Computed values

rhombohedral NiO3Sn [R-3, rhombohedral] / r2SCAN (remark: without LO-TO splitting) / top optical phonon 626 cm-1